| compound | symmetry | method | enthalpy of formation [eV per atom] |
|---|---|---|---|
| SrLa3Co2Ti2O12 | C222, #21 | r²SCAN+U | -3.08 |
| Zn2InO2(PO4) | C2/c, #15 | DFT-r2SCAN | -1.98 |
| Ba6PSe4 | Cmcm, #63 | r²SCAN+rVV10 | -1.98 |
| TiW5 | Cmmm, #65 | DFT-r2SCAN | -0.04 |
| Mg8Zn | I4/mmm, #139 | DFT-r2SCAN | 0.01 |
| Rb2Be3Se4 | Ibam, #72 | DFT-r2SCAN | -1.12 |
| La3Pd8Au | R3m, #160 | DFT-r2SCAN | -0.79 |
| ordered Ta0.5Nb0.5CuAl | Amm2, #38 | DFT-r2SCAN | -0.31 |